DFT results

Task: estimate the r2SCAN meta-GGA result for AsCu3S3Se [#8] (ε_biax = -2.25% in the (010) plane).
Answer: volume per atom 18.4 Å³/atom

Task: estimate the r2SCAN meta-GGA result for N2NiOSr3 [#123].
Answer: volume per atom 18.0 Å³/atom

Q: What does DFT (PBEsol) give for AgAuNi6 [#123] (spin-unpolarized)?
A: The volume per atom is 12.0 Å³/atom.

Q: What does MACE-MPA-0 (machine-learned potential) give for Zr6AlSnC2 [Fm-3m]?
A: The volume per atom is 18.7 Å³/atom.

Task: estimate the DFT (PBEsol) result for Ca4CdSn2 [R-3m] (at 2 GPa).
Answer: volume per atom 28.6 Å³/atom

Task: estimate the r2SCAN meta-GGA result for AlAu2BaSn [#129] (under 1 GPa pressure).
Answer: volume per atom 24.2 Å³/atom

Q: What does DFT (PBEsol) give for CGeSi2 [#35] (+1% uniaxial deformation along [001])?
A: The volume per atom is 15.1 Å³/atom.

Q: What does r2SCAN meta-GGA give for Ca2LaO6Ta [#148]?
A: The volume per atom is 14.5 Å³/atom.